When W3MoO12 (space group I4mm) (+2.4% uniaxial strain along [100], other dimensions held) is calculated with TASK, the lowest photon energy hν with α ≥ 10 μm⁻¹ is 2.317 eV, the optical reflectivity at a wavelength of 589 nm is 23.57 %, the refractive index at a wavelength of 589 nm is 2.858, the refractive index at a wavelength of 193 nm is 1.320 and the imaginary part of the refractive index at 193 nm is 1.132. When Al2GaSb3 (space group P3m1, trigonal) is calculated with WC, the theoretical minimum vertical band gap is 0.485 eV.